Calculated properties

r²SCAN ΔSCF on r²SCAN+rVV10 geometries gives a Hf atom (bonded to 4 Cl, and to O and N of the surface) of intact adsorbed HfCl4 on HfO2(001) (monoclinic, aminated, 3.8 bridging NH2 + 3.8 bridging OH per nm²) (surface coverage 0.95 nm⁻²) (remark: its lab check passed, but had no case like this; the surface is metastable, as it has a lower form; less sure for a transition metal in a compound) a ΔBE(Hf 4f7/2) vs. the substrate peak of 0.80 eV, a Hf 4f7/2 core-level shift excluding final-state screening, relative to the same line of the substrate of 0.73 eV and a final-state term of ΔE_B(Hf 4f7/2) relative to the substrate peak of 0.07 eV.